Computed values

HSE06 hybrid DFT predicts that Y on Hf's site next to interstitial Cu in monoclinic HfO2 (P21/c) (charge -1, spin 1/2, about C1 symmetry, nucleus: Hf with 7 O at 2.02 to 2.32 Å and 1 Cu at 2.57 Å, 2.57 Å from the atom with the most spin) (remark: hardly checked against measurements for such a metal; this charge is never the stable one; the orbital term is left out, and may be large; the isotropic part lacks core polarization) has an isotropic ¹⁷⁷Hf hyperfine coupling a of 28.5 MHz and an axial ¹⁷⁷Hf hyperfine coupling b (A∥ = a + 2b) of 7.54 MHz.